Simulation summary

formula & space group & case & method & remark & result \\
\hline
monoclinic SrAlNbO₅ & C2/c & - & r2SCAN & - & a 6.870 angstrom; lattice constant b 9.136 angstrom; cell parameter along the c axis 7.434 angstrom \\
trigonal Sc₆RhTe₂ & P31m & neutral antisite Sc on the Te sublattice, supercell size: 27 atoms, reference: pure elements & HSE06 & doubtful: it includes the strain energy of another functional's geometry & ΔEf 3.42 eV \\
WMoGe2 & P-6m2 & (11-20) surface, 9.5 Å film & PBEsol & - & surface energy γ 2.35 J m⁻² \\
tetragonal neptunium diarsenide & P4/nmm & neutral As monovacancy (5-fold site), supercell size: 24 atoms & HSE06 & - & density of states within about 0.4 eV of the Fermi energy 0.332 states/eV per atom; spin polarization P close to the Fermi level 22.15 %; total magnetization of the cell 25.31 Bohr magnetons; largest local magnetic moment (spin contribution) 3.077 Bohr magnetons \\